## Co24Se50Ta (C2/m, no. 12)
r2SCAN+rVV10 results
magnetization M: 0.00 μB per atom

## BeCu12Hg5S6Se18Sn6 (P1, no. 1)
r2SCANh results
magnetization M: 0.00 μB per atom

## Ca3V2O8 (I4122)
r2SCAN results
magnetization M: 0.00 μB per atom

## AlFeIr3Li (Amm2, no. 38)
r2SCAN results
magnetization M: 0.00 μB per atom

## GeLiPt2 (I4/mcm, no. 140)
r2SCAN results
magnetization M: 0.00 μB per atom

## Sc3HfC3 (Pm-3m)
r2SCAN+rVV10 results
remark: the magnetic order is undecided
magnetization M: 0.05 μB per atom

## BeCa3Cu12O16 (Fmm2, no. 42)
HSE06 results
magnetization M: 0.00 μB per atom

## Bi7LiNi3O24Se (P2, no. 3)
r2SCAN+U results
remark: the magnetic order is undecided
magnetization M: 0.00 μB per atom

## Ge4Sc2Ta3 (Pnma, no. 62)
r2SCAN results
magnetization M: 0.00 μB per atom

## NbCoAl (Pnma)
r2SCAN results
magnetization M: 0.53 μB per atom

## FeMoTa4 (P4/mmm, no. 123)
r2SCAN results
magnetization M: 0.00 μB per atom

## CaMg15O16 (Pmma, no. 51)
HSE06 results
magnetization M: 0.00 μB per atom

## lead(II) telluride (P63/mmc, no. 194)
r2SCAN+rVV10 results
magnetization M: 0.00 μB per atom

## Ca3Hf5N5O3 (P4/mmm, no. 123)
r2SCAN results
magnetization M: 0.00 μB per atom

## BiO4Se (P-1, no. 2)
HSE06+D3 results
magnetization M: 0.00 μB per atom

## CdPt3 (Pm-3m, no. 221)
r2SCAN results
magnetization M: 0.00 μB per atom

## NSc2 (P63/mmc, no. 194)
r2SCAN results
magnetization M: 0.00 μB per atom

## Ce3O (P6322, no. 182)
r2SCAN results
magnetization M: 0.00 μB per atom

## Heusler Co2MnSi
r2SCAN results
magnetization M: 1.25 μB per atom
experiment: saturation moment per atom = 1.27 μB (full-Heusler, bulk)

## C39Ca6Nb34 (I4/m, no. 87)
r2SCAN results
remark: the magnetic order is undecided
magnetization M: 0.01 μB per atom

## BaO4Ti (Pna21, no. 33)
r2SCAN results
magnetization M: 0.00 μB per atom

## antifluorite Li2S (Fm-3m)
r2SCAN+rVV10 results
magnetization M: 0.00 μB per atom

## I2Si2Te3 (P-4, no. 81)
r2SCAN+D4 results
magnetization M: 0.00 μB per atom

## Mn2NiPd5 (Cmmm, no. 65)
r2SCAN results
magnetization M: 1.31 μB per atom